Calculated properties

Compound	Symmetry	System	Method	Remark	Result
rhombohedral LaAlO3	R-3c	Mg on Al's site next to Si on Al's site, in its lowest form at each charge	HSE06 hybrid DFT	rough, as the host's stress is far from linear; not checked against measurements	linear pressure coefficient of ε(+2/+1) − E_VBM -8 meV/GPa; rate of change with pressure of EC − ET for the (+2/+1) level -1 meV/GPa
alpha-quartz silica	-	N–Hf complex (NO–HfSi), energetically preferred configuration in each charge state	DD-r2SCAN	depends on the cell's size; its two charges lie on unlike sites or axes; not checked against measurements	linear pressure coefficient of ε(+2/+1) − E_VBM 101 meV/GPa; rate of change with pressure of EC − ET for the (+2/+1) level 28 meV/GPa
baddeleyite-type hafnium oxide	-	N–N complex (NO–NO), energetically preferred configuration in each charge state	HSE06 hybrid DFT	an unsure charge correction; not checked against measurements	linear pressure coefficient of ε(+4/+3) − E_VBM -26 meV/GPa; rate of change with pressure of EC − ET for the (+4/+3) level 27 meV/GPa